Computed values

With GGA-PBEsol, we obtain for CdCSe3 (space group R-3c) a Hill-averaged shear modulus GH of 14.53 GPa, an isotropic Young's modulus in the Voigt–Reuss–Hill (VRH) scheme of 39.44 GPa, a C11 of 83.94 GPa, a C12 of 45.25 GPa and a C13 of 34.94 GPa.
Calculations on rock-salt KF (at 15 GPa) with PET-OMAD-S (machine-learned potential) yield a Hill-averaged shear modulus GH of 21.94 GPa, an isotropic Young's modulus in the Voigt–Reuss–Hill (VRH) scheme of 61.21 GPa, a C11 of 219.5 GPa, a C12 of 35.92 GPa, a C44 of 3.21 GPa and a Poisson's ratio (Voigt–Reuss–Hill average) of 0.395. As measured, KF (Fm-3m) at ambient pressure has a C44 of 12.5 GPa (single crystal, 300 K) and a Poisson's ratio of 0.28. As measured, KF (NaCl structure, Fm-3m) at ambient pressure has a shear modulus of 16.7 GPa (polycrystal, 298 K, Voigt-Reuss-Hill average of single-crystal constants, from single-crystal elastic constants), a Young's modulus of 42.58 GPa (polycrystal, 298 K, Voigt-Reuss-Hill average of single-crystal constants, from single-crystal elastic constants) and a C11 of 65.6 GPa (single crystal, 298 K, adiabatic, ultrasonic). As measured, KF (rock salt, Fm-3m) at ambient pressure has a C12 of 14.9 GPa (single crystal).